DFT results

With r²SCAN, we obtain for tetragonal La2MnAgC (space group P4/mmm) a ΔH_f of -0.24 eV/atom.
With r2SCAN+rVV10 shifted to the HSE06 gap, we obtain for triclinic C13H11CdNO7 (space group P-1) a refractive index at 589 nm in a direction 35° from the a axis of 1.66, a refractive index (589 nm, 42° from c) of 1.84 and a refractive index (589 nm, 48° from c) of 2.16.
Calculations on orthorhombic K3InF4 (space group Pmn21) with r²SCAN yield an electron effective mass along [010] of 0.53 m_0, an electron effective mass along the c axis of 1.9 m_0 and an effective electron mass in the a direction of 4.6 m_0.
Calculations on Rb3TbY2Te6 (space group C2/m) with HSE (remark: 4f levels left out) yield a theoretical bandgap energy of 1.98 eV.
Calculations on rhombohedral RbTl2Rh3F12 (space group R-3m) with r²SCAN yield a hole effective mass in the ab plane of 5.3 m_0.
Calculations on trigonal LiGaHfBr6 (space group P-31c) with r2SCAN+rVV10 yield a hole effective mass in the ab plane of 0.69 m_0 and a c-axis hole effective mass of 0.58 m_0.
Calculations on Sr2NiCu3As4 (space group P-4m2) with r²SCAN yield a L* of 66, a color coordinate a* of 21, a yellowness (b*) of -1 and a chroma (C*_ab) of 21.
Calculations on tetragonal CrFe3Ni12 (space group P4/mmm) with r²SCAN yield a volume per atom of 10.9 Å³/atom.
Calculations on hexagonal Hf4GaC2P (space group P-6m2) with r²SCAN yield a ρλ along the worst axis of 112 ×10⁻¹⁶ Ω m².
With r²SCAN, we obtain for monoclinic Ca2SiS4 (space group P21) a 44 component of the elastic stiffness tensor in Voigt notation of 21.0 GPa, a 55 component of the elastic stiffness tensor in Voigt notation of 27.5 GPa, a 66 component of the elastic stiffness tensor in Voigt notation of 22.0 GPa, a 15 component of the elastic stiffness tensor in Voigt notation of -8.4 GPa, a 25 component of the elastic stiffness tensor in Voigt notation of 1.6 GPa and a 35 component of the elastic stiffness tensor in Voigt notation of -0.6 GPa.
Calculations on hexagonal Y6FeTe2 (space group P-62m) with r2SCAN+rVV10 yield a local magnetic moment on Fe of 2.60 μ_B.
With r²SCAN, we obtain for orthorhombic TbRu2CP (space group Cmcm) a reflectance at a wavelength of 450 nm of 48 %, a reflectance at a wavelength of 550 nm of 48 %, a reflectance at a wavelength of 633 nm of 48 % and a reflectance at a wavelength of 650 nm of 49 %.
With r²SCAN, we obtain for Hf2Mn2Al (space group P4/mbm) a bare Drude plasma energy of 3.91 eV, a lowest principal unscreened plasma frequency of 3.25 eV, an energy of the lowest-lying plasmon of 16.44 eV, a −ε_1/ε_2 at 633 nm of 0.04, a solar absorptance of an opaque sample of 42 % and a luminous transmittance T_lum for a 10 nm thin film of 21 %.
With r²SCAN, we obtain for tetragonal Mn2Ni9In (space group P4/mmm) a L* of 83, a color coordinate a* of -1, a yellowness (b*) of 3 and a chroma (C*_ab) of 3.
Calculations on monoclinic Ba2Zr3S8 (space group C2/m) with r2SCAN+rVV10 yield an avg. Bader charge (Ba) of 1.53 e, an avg. Bader charge (Zr) of 2.22 e and an avg. Bader charge (S) of -1.22 e.
With r2SCAN+rVV10, we obtain for Tl2HgI2F2 (space group C2/m) a ΔE_hull of 5 meV per atom, a cohesive energy of 2.66 eV/atom, a crystal density of 7.70 g/cm^3 and an energy of formation including the spin-orbit interaction of -1.161 eV/atom.